r2SCAN+rVV10 gives the reaction Na-O + NH3 → Na-NH2 + H-O of one molecule with one Na-O bond in amorphous phase of Na<sub>2</sub>Si<sub>2</sub>O<sub>5</sub> (at one 2.2 Å bond picked for a low transition state and for a low product, with the attacked Na bonded to 3 O, and the leaving O to 1 Si and 2 Na at angles of 87° and 145° to the bond, at the transition state) (remark: a learned potential made the glass; other bonds change too) a Bader charge of the attacked Na of 0.87 e, a Bader charge of the leaving O of -1.47 e, a Bader charge of the molecule's N of -1.48 e and a Bader charge of the transferred H of 0.64 e.